DFT results

Hf2TiSi3O12 [P2] was studied in DFT (PBE) (remark: doubtful: it includes the strain energy of another functional's geometry), where its E_mix (ref. TiSiO4 and HfSiO4, both P2) equals -7.788 meV atom⁻¹.